First-principles data

Ba2Mg2BiSbH2 (P21/m) / WC / volume 25.1 Å³ per atom
Zr3In2Ga (P4/mmm) / HISS / volume 20.7 Å³ per atom